First-principles data

Q: What does r2SCAN+rVV10 give for Hf(NEt2)4 adsorbed on amorphous HfO2 with 6.7 OH per nm² (coverage 0.42 per nm², reacted: HfC16H41N4 (with H from the surface, on O)) (remark: not checked against measurements; one small patch, and a learned potential made the glass; other products may be lower)?
A: The reactive adsorption energy from the gas (negative if exothermic) is -2.16 eV.

Q: What does ωB97M-V//ωB97X-D3(BJ) give for the gas-phase dissociation ZrMeF3⁺ → ZrMeF2 + F⁺ (remark: not checked against measurements)?
A: The ΔE of dissociation at 0 K is 14.52 eV.

Task: estimate the r2SCAN+rVV10 result for the reaction 1/2 S2(g) → S(surface) on copper (110) surface, bare before adsorption, with 5.6 × 10¹⁴ S atoms/cm² adsorbed (0.72 nm^2 surface supercell) (remark: this method missed its lab check).
Answer: mean energy of reaction for building up this coverage from zero -2.68 eV and average ΔE of reaction over the coverage range from 2.8 per nm² to the present coverage -2.57 eV

Q: What does a collision-limit estimate on PBE0-D3(BJ) give for the gas-phase reaction Rh(thd)(cod) → Rh(cod) + thd (cod: 1,5-cyclooctadiene, thd: 2,2,6,6-tetramethyl-3,5-heptanedionato) (remark: not checked against measurements)?
A: The log10 of an upper bound on the high-pressure rate constant in s⁻¹ at 200 °C is -24.0, the log10 of an upper bound on the high-pressure rate constant in s⁻¹ at 300 °C is -15.8 and the log10 of an upper bound on the high-pressure rate constant in s⁻¹ at 400 °C is -10.1.

Q: What does r²SCAN give for monoclinic (P21/c) HfO2 with N on 6.25% of the anion sites and compensating vacancies on 3.12% of the O sites (stress-free, Hf32O58N4 cell) (remark: not checked against measurements)?
A: The mean optical dielectric constant is 4.68.

Q: What does TASK give for an O vacancy near the interface of amorphous SiO2 on amorphous InGaZnO4 (model 2) (5.5 Å into the amorphous InGaZnO4 from interface 2, at a site bonded to 3 Ga + 1 In) (remark: one site in one model; a metastable level in HSE06; the glass itself may hold the carrier; not converged with the cell's size; the same calculation in HSE06 missed its lab check)?
A: The E(+1/0) − E$_{V}$, with E$_{V}$ of amorphous InGaZnO$_{4}$ is 2.21 eV.

Task: estimate the r2SCAN+rVV10 result for charge-compensated La/Gd co-doped polar orthorhombic ZrO$_{2}$ (Pca2_1) with La on 3.12% and Gd on 3.12% of cation sites and vacancies on 1.56% of O sites (0 GPa, one Zr$_{30}$LaGdO$_{63}$ quasirandom supercell, spatially uniform +P to −P switching, cross-plane oxygen motion through Pbcm) (remark: not checked against measurements).
Answer: ferroelectric switching energy barrier 121.8 meV per formula unit, energy of the polarization-reversed state with respect to the starting state, for a fixed dopant arrangement -3.7 meV per formula unit and spontaneous polarization P$_{s}$ (half the switched charge along c) 65.0 μC cm⁻²

Q: What does detailed balance with unit sticking on r2SCAN+rVV10//rev-vdW-DF2 give for dmbd adsorbed on Al-terminated RuAl(100) (dmbd: 2,3-dimethylbutadiene) (remark: the same calculation in rev-vdW-DF2 missed its lab check on binding energies)?
A: The log10(k$_{des}$/s⁻¹) at 200 °C is -2.3, the log10(k$_{des}$/s⁻¹) at 300 °C is 1.3 and the log10(k$_{des}$/s⁻¹) at 400 °C is 3.7.